Calculated properties

MnGaAlTe<sub>3</sub>Se (P3m1) / hybrid DFT (HSE06) / calculated band gap 0.00 eV
KAuTe (P63/mmc) / r²SCAN+rVV10 / density 6.64 g/cm³ / energy above competing phases -46 meV/atom / cohesive energy 3.14 eV/atom / states at Fermi level 0.02 per eV per atom
Cu<sub>2</sub>Bi (Fm-3m) / r²SCAN+rVV10 / magnetic moment 0.00 μB/atom
HfAgSn<sub>2</sub> (P4/nmm) / DFT (r2SCAN) / formation energy -0.16 eV/atom
Ag<sub>2</sub>ZnSiS<sub>4</sub> (P1) / DFT (r2SCAN) / magnetic moment 0.00 μB/atom
NbCr2C2 (P-3m1) / DFT (PBEsol) / volume 10.1 Å³/atom
Ti<sub>2</sub>SnO<sub>4</sub> (Imm2) / r²SCAN+U+rVV10 / formation energy -2.79 eV/atom
K<sub>2</sub>SeI<sub>6</sub> (P2<sub>1</sub>/c) / r²SCAN+rVV10 / bulk modulus 15 GPa